amorphous form of InGaZnO4, O atom (of a hydroxyl; neighbours Ga at 2.02 Å (which has 5 O), In at 2.28 Å (6 O), In at 2.33 Å (5 O); H at 0.983 Å; 0.98 Å from the defect) at interstitial H (charge +1; as a hydroxyl; nearest metals In at 2.5 Å, In at 2.7 Å, In at 2.7 Å, Ga at 2.7 Å and Ga at 2.8 Å) | LAK on r2SCAN geometries (remark: such values missed their lab check; a learned potential made the glass) | ¹⁷O QCC (C_Q) -5.24 MHz | ηQ 0.44